Calculations on the RuAl(110)–tetragonal zirconia-structured HfO2(101) interface with r2SCAN+rVV10 (remark: this method failed a lab check: a work of adhesion's change between two substrates) yield an ideal work of separation of 1.46 J m⁻², a work of adhesion (capped at twice the metal surface energy) of 1.46 J m⁻² and a wetting angle of 117 °.

With r2SCAN+rVV10, we obtain for spinel ZnRh2O4(100) on top of SnSe(010) (Cmcm) an ideal work of separation of 1.64 J m⁻², a shortest nearest-neighbor distance across the interface of 2.04 angstrom and an interface dipole Δ of 0.75 eV.

Calculations on Sb(0001) on C(0001) (graphite structure) with r2SCAN+rVV10 (remark: this method failed its lab check) yield an ideal work of separation of 0.27 J m⁻², a work of adhesion (capped at twice the metal surface energy) of 0.27 J m⁻² and a wetting angle of 95 °. As measured, Sb on C (graphite) has a work of adhesion of 0.08 J/m² (liquid metal, contact angle).

Calculations on hexagonal Zr5Si3(10-10) on top of half-Heusler YNiSb(110) with r2SCAN+rVV10 (remark: this method failed a lab check: work of separation) yield an ideal work of separation of 2.76 J m⁻².

With r2SCAN+rVV10, we obtain for monoclinic Ag2SiS3(10-1) on top of hexagonal MoS2(0001) an ideal work of separation of 0.24 J m⁻², a shortest nearest-neighbor distance across the interface of 2.83 angstrom and an interface dipole Δ of 0.25 eV.

With r2SCAN+rVV10, we obtain for P4/mbm V3B2(100) on R-3m Bi2Te3(0001) (remark: this method failed a lab check: work of separation) an ideal work of separation of 2.01 J m⁻².

With r2SCAN+rVV10, we obtain for the Ti(0001)–Ti-terminated Ti5Si3(0001) interface an ideal work of separation of 4.01 J m⁻², a work of adhesion (capped at twice the metal surface energy) of 4.01 J m⁻² and a film–substrate separation of 1.56 angstrom.

Calculations on Fm-3m YP(100) on Fd-3m Si(100) with r2SCAN+rVV10 (remark: this method failed a lab check: work of separation) yield an ideal work of separation of 1.25 J m⁻².